Calculated properties

silver monobromide, free-standing 2D crystal by GGA-PBEsol → in-plane ⟨Y<sub>2D</sub>⟩ 9.76 N/m
hexagonal CoAg (space group No. 187), opposite spins on successive (10-11) layers by GGA-PBEsol → magnetic moment per atom 0.00 μ_B/atom